compound & space group & system & theory & remark & result \\
\hline
Sr$_{5}$Ru$_{4}$O$_{15}$ & #165 & - & r²SCAN shifted to the HSE06 gap & - & refractive index at long wavelengths 2.72; electronic permittivity 7.39; refractive index at 589 nm 3.71; birefringence at long wavelengths 0.059; birefringence at 589 nm 0.055; onset of direct absorption at 1 per μm 1.93 eV \\
La$_{6}$Rh$_{4}$Pd & #121 & - & r²SCAN & - & states at the Fermi level per eV per atom of its element (La 5d) 0.65; states at the Fermi level per eV per atom of its element (La 4f) 0.063; states at the Fermi level per eV per atom of its element (Rh 4d) 0.16; states at the Fermi level per eV per atom of its element (Pd 4d) 0.11 \\
K$_{2}$NaInH$_{6}$ & #225 & - & r²SCAN & - & mean Bader basin volume (K) 21.1 Å³; mean Bader basin volume (Na) 9.4 Å³; mean Bader basin volume (In) 17.2 Å³; mean Bader basin volume (H) 13.1 Å³ \\
Ni$_{4}$AuGa & #12 & - & r²SCAN & - & plasma frequency 4.96 eV; rms Fermi velocity 3.50 ×10⁵ m/s; resistivity times mean free path 9.14 ×10⁻¹⁶ Ω m²; lowest plasma frequency 4.50 eV; highest plasma frequency 5.39 eV; resistivity times mean free path along best axis 8.71 ×10⁻¹⁶ Ω m² \\
Ca$_{4}$PdO$_{6}$ & #167 & - & r²SCAN & - & mean Bader charge (Ca) 1.57 e; mean Bader charge (Pd) 1.34 e; mean Bader charge (O) -1.27 e \\
Fr$_{2}$SeCl$_{4}$ & #139 & - & r²SCAN+rVV10 & - & electron effective mass 1.10 m_e \\
Li4Co5SnO12 & C2/m & - & r²SCAN+U shifted to the HSE06 gap & - & refractive index at 589 nm (perpendicular to the ab plane) 2.17; refractive index at 589 nm (along a) 2.53; refractive index at 589 nm (along b) 2.57 \\
AgAuCl$_{2}$ & #12 & - & r²SCAN + SOC & - & valence spin splitting 0.00 meV; valence spin splitting coefficient α 0.00 eV Å; conduction spin splitting 0.00 meV; conduction spin splitting coefficient α 0.00 eV Å \\
Y$_{6}$AuSe$_{5}$ & #12 & - & r²SCAN & - & resistivity times mean free path along worst axis 42.3 ×10⁻¹⁶ Ω m² \\
AlSiPo & #166 & - & r²SCAN+rVV10 & - & electron mass (in the ab plane) 0.50 m_e; electron mass (along c) 0.57 m_e \\
Sc$_{4}$Ir$_{3}$Ga & #123 & - & r²SCAN & - & interband ε2 (0.5 eV) 48; interband ε2 (0.75 eV) 65; interband ε2 (1 eV) 50; interband ε2 (1.25 eV) 37; interband ε2 (1.5 eV) 21; interband ε2 (2 eV) 10 \\
Hf$_{5}$Sn$_{4}$ & #193 & - & r²SCAN & metallic, and in good metals electrons carry most of the heat & bulk over shear modulus 1.72; longitudinal sound speed 4.25 km/s; transverse sound speed 2.43 km/s; mean sound speed 2.70 km/s; Debye temperature 289 K; minimum lattice thermal conductivity 0.65 W/(m K) \\
Ni12ZnSb3 & P4/mmm & - & r²SCAN & - & field gradient Vzz (Zn) 1.03 ×10²¹ V/m²; field gradient's asymmetry (Zn) 0.00; quadrupole coupling size (Zn) 3.04 MHz; highest NQR line (Zn) 0.913 MHz \\
arsenic oxychloride & #5 & - & r²SCAN+rVV10 & - & hole mass (along b) 0.97 m_e; hole mass (at 14° from a) 1.1 m_e; hole mass (at 14° from the normal to the ab plane) 5.0 m_e \\
Sc$_{3}$Ir$_{2}$Cu & #123 & - & r²SCAN & - & permittivity at 633 nm (ε1) -6.6; permittivity at 633 nm (ε2) 12 \\
Zn$_{2}$SnSb$_{2}$ & #108 & - & r²SCAN+rVV10 & metallic, and in good metals electrons carry most of the heat & bulk over shear modulus 2.16; longitudinal sound speed 3.63 km/s; transverse sound speed 1.94 km/s; mean sound speed 2.17 km/s; Debye temperature 221 K; minimum lattice thermal conductivity 0.49 W/(m K) \\
SrNiUS4 & P21/m & - & r²SCAN & - & magnetisation 0.092 T; spin polarisation at Fermi level 76 % \\
Y$_{2}$Ni$_{7}$Al$_{12}$ & #174 & - & r²SCAN & - & states at the Fermi level per eV per atom of its element (Y 4d) 0.45; states at the Fermi level per eV per atom of its element (Ni 3d) 0.27; states at the Fermi level per eV per atom of its element (Al 3p) 0.17 \\
La$_{2}$MgIn$_{5}$ & #139 & - & r²SCAN & - & field gradient Vzz (La) 2.02 ×10²¹ V/m²; field gradient's asymmetry (La) 0.55; quadrupole coupling size (La) 10.0 MHz; highest NQR line (La) 2.08 MHz; field gradient Vzz (Mg) 0.71 ×10²¹ V/m²; field gradient's asymmetry (Mg) 0.00 \\
Y$_{2}$Rh$_{2}$Al$_{3}$ & #12 & - & r²SCAN & - & elastic constant (C44) 88.2 GPa; elastic constant (C55) 58.5 GPa; elastic constant (C66) 33.1 GPa; elastic constant (C15) -0.3 GPa; elastic constant (C25) -3.8 GPa; elastic constant (C35) 27.8 GPa \\
wurtz-stannite AgCd$_{2}$GaS$_{4}$ & - & - & r²SCAN & - & elastic constant (C11) 87.8 GPa; elastic constant (C12) 52.0 GPa; elastic constant (C13) 45.6 GPa; elastic constant (C22) 87.5 GPa; elastic constant (C23) 45.8 GPa; elastic constant (C33) 103 GPa \\
MgAgAu$_{2}$ & #139 & - & r²SCAN & - & nearest neighbours (Ag–Au) 2.88 Å; nearest neighbours (Mg–Au) 2.88 Å \\
SrAuBi & P63/mmc & - & r²SCAN+rVV10 & - & reflectance (450 nm) 56 %; reflectance (550 nm) 55 %; reflectance (633 nm) 55 %; reflectance (650 nm) 55 % \\
Ba$_{2}$AuSn$_{3}$ & #69 & - & r²SCAN & - & absorption of a small sphere in water (400 to 700 nm) 14 μm²/μm³; absorption of a small sphere in water (700 to 1350 nm) 5.1 μm²/μm³ \\
FrIO$_{3}$ & #160 & - & r²SCAN shifted to the HSE06 gap & - & onset of direct absorption at 1 per μm 4.44 eV; calculated onset above band gap 0.01 eV; onset of direct absorption at 10 per μm 4.97 eV; direct absorption at 589 nm 0.00 per μm; efficiency of an ideal solar cell 0.5 μm thick by direct absorption 0.0 % \\
Sc$_{7}$Sn$_{3}$N$_{2}$ & #65 & 119Sn Mössbauer spectrum & r²SCAN & - & mean isomer shift against CaSnO3 or SnO2 1.70 mm/s \\
Sr$_{6}$RhIr & #12 & - & r²SCAN+rVV10 & - & reflectance (450 nm) 41 %; reflectance (550 nm) 50 %; reflectance (633 nm) 51 %; reflectance (650 nm) 51 % \\
LuRb3Sb2O6 & P-3m1 & - & r²SCAN & - & electron mass (in the ab plane) 0.74 m_e; electron mass (along c) 1.2 m_e \\
C$_{6}$H$_{4}$N$_{6}$ & #14 & - & r²SCAN+rVV10 & - & energy above hull 444 meV/atom; cohesive energy 4.98 eV/atom; density 1.56 g/cm³ \\
ordered Rb$_{0.4}$Li$_{0.6}$F & #72 & - & r²SCAN shifted to the HSE06 gap & - & refractive index at 589 nm (along a) 1.36; refractive index at 589 nm (along b) 1.37; refractive index at 589 nm (along c) 1.36 \\
LuCrO4 & I4122 & - & r²SCAN+U & - & Curie temperature 55 K; mean field temperature 77 K; Curie Weiss temperature 77 K; magnon bandwidth 73 meV; spin wave stiffness 115 meV Å²; exchange stiffness 0.61 pJ/m \\
BaAc$_{2}$Pu$_{3}$Te$_{6}$ & #12 & - & r²SCAN+rVV10 & - & nearest neighbours (Pu–Te) 3.17 Å; nearest neighbours (Ac–Te) 3.33 Å; nearest neighbours (Ba–Te) 3.38 Å \\